| compound | system | method | remark | result |
|---|---|---|---|---|
| amorphous InGaO_x (In/Ga = 2/1) | In atom (bonded to 6 O at 2.07 to 2.31 Å), non-defective cell, melt-quench realization 4 | DFT (r2SCAN) | such values missed their lab check, which had only other elements; a learned potential made the glass | nuclear quadrupole interaction constant C_Q(¹¹⁵In) 160 MHz; EFG asymmetry parameter η 0.82 |
| amorphous multicomponent oxide with In, Ga and Zn cations in a mole ratio of 3:1:2 | In atom (bonded to 5 O; 3.62 Å from the defect) at an O vacancy (charge +2; the missing O was bonded to 2 In and 1 Zn; nearest metals Zn at 2.2 Å, In at 2.3 Å, In at 2.4 Å, Zn at 2.7 Å and In at 3.0 Å) | LAK on r2SCAN geometries | such values missed their lab check, which had only other elements; a learned potential made the glass; includes a lasting rearrangement of the glass | nuclear quadrupole interaction constant C_Q(¹¹⁵In) -110 MHz |
| amorphous phase of InGaZnO$_{4}$ (3 K/ps quench) | In atom (bonded to 6 O; 3.87 Å from the defect) at an O vacancy with one H 2.3 Å away (charge -1; as H on metal; the missing O was bonded to 2 In and 1 Ga; the metals nearest to the vacant site are Ga at 1.4 Å, In at 1.8 Å, In at 2.2 Å, Ga at 3.3 Å and Zn at 3.5 Å) | LAK on r2SCAN geometries | such values missed their lab check, which had only other elements; a learned potential made the glass; metals trap two of the electrons, and in HSE06 such forms are almost never as stable as charge +1 | nuclear quadrupole interaction constant C_Q(¹¹⁵In) 122 MHz |
| amorphous multicomponent oxide with In, Ga and Zn cations in a mole ratio of 2:1:3 | In atom (bonded to 6 O; to 5 O without the defect; 2.67 Å from the defect) at interstitial H (charge +1; as a hydroxyl; nearest metals Zn at 2.4 Å, In at 2.5 Å, Zn at 2.7 Å, In at 2.7 Å and Ga at 3.0 Å) | HSE06 on r2SCAN geometries | such values missed their lab check, which had only other elements; a learned potential made the glass; includes a lasting rearrangement of the glass | nuclear quadrupole interaction constant C_Q(¹¹⁵In) -279 MHz |
| amorphous multicomponent oxide with In, Ga and Zn cations in a mole ratio of 1:1:2 | In atom (with a share of the trapped electrons; neighbours O at 2.10, 2.19, 2.20 and 2.30 Å; nearest metal Zn at 2.87 Å; 1.86 Å from the defect) at an O vacancy (charge 0; the missing O was bonded to 1 In, 1 Ga and 2 Zn; nearest metals Zn at 1.8 Å, In at 1.9 Å, Zn at 1.9 Å, Ga at 2.5 Å and Zn at 3.4 Å) | HSE06 on r2SCAN geometries | such values missed their lab check, which had only other elements; a learned potential made the glass | nuclear quadrupole interaction constant C_Q(¹¹⁵In) -198 MHz; EFG asymmetry parameter η 0.13 |
| amorphous In-Ga-Zn oxide (In:Ga:Zn = 2:1:2) | In atom (bonded to 5 O; to 4 O without the defect; 2.67 Å from the defect) at two interstitial H from a split H2 (charge 0; as one H on metal and a hydroxyl; the metals nearest to either H are Zn at 1.6 Å, In at 2.7 Å, In at 2.8 Å, Zn at 2.8 Å and In at 3.1 Å) | HSE06 on r2SCAN geometries | such values missed their lab check, which had only other elements; a learned potential made the glass | nuclear quadrupole interaction constant C_Q(¹¹⁵In) -431 MHz |
| amorphous multicomponent oxide with In, Ga and Zn cations in a mole ratio of 3:2:1 | In atom (bonded to 5 O at 2.06 to 2.20 Å) (the lower in coupling of 2 such), non-defective cell, melt-quench realization 8 | HSE06 on r2SCAN geometries | such values missed their lab check, which had only other elements; a learned potential made the glass; the sign means little, as η is near 1 | nuclear quadrupole interaction constant C_Q(¹¹⁵In) 183 MHz |
| amorphous In-Ga-Zn oxide (In:Ga:Zn = 10:1:1) | In atom (bonded to 5 O at 2.01 to 2.33 Å), defect-free, quenched sample 6 | DFT (r2SCAN) | such values missed their lab check, which had only other elements; a learned potential made the glass | nuclear quadrupole interaction constant C_Q(¹¹⁵In) -440 MHz; EFG asymmetry parameter η 0.70 |